- TS1 for Zr–O cleavage by HCl in the ZrO2 cluster model Zr(OH)F2-OZr(OH)3 in aqueous solution, 3 further explicit waters, etchant at 1 mol/L, its parts already together, a path on which the metal first binds the new group; at this point: Zr-Cl forms: B3LYP-D4/C-PCM Zr-O bond distance (bond to the leaving group) 2.101 Å, imaginary-mode frequency νi (magnitude) 73 cm-1, d(Zr–Cl) of the forming bond 3.431 Å, forming bond–leaving group bond angle 75 deg